| Formula | Symmetry | System | Functional | Atomic volume [Å3/atom] |
|---|---|---|---|---|
| Ni3Sn2Bi2 | C2/m | -0.75% isotropic strain within the (001) plane | DFT (LDA) | 18 |